DFT results

We ran LAK on r2SCAN geometries on an O atom (of a hydroxyl; neighbours Zn at 1.91 Å (which has 4 O), Zn at 1.99 Å (3 O); H at 0.969 Å; 0.97 Å from the defect) at interstitial H (charge -1; as a hydroxyl; nearest metals Zn at 2.5 Å, Zn at 2.6 Å, Zn at 3.0 Å, Ga at 3.0 Å and Zn at 3.2 Å) in amorphous ternary oxide containing gallium and zinc in a mole ratio of 1 to 1 (remark: such values missed their lab check; a learned potential made the glass; metals trap two of the electrons) and found that its electric quadrupole coupling constant C_Q of the O-17 nucleus is -7.40 MHz and its quadrupolar asymmetry is 0.55.